| Crystal | Space group | Case | Functional | Computed band gap [eV] |
|---|---|---|---|---|
| CsLaO6Pb2 | P4/mmm | - | DFT-HSE06 | 0.0 |
| Co4Ga5Rh | P4/mmm | -0.5% uniaxial strain along [001] | DFT-HSE06 | 0.0 |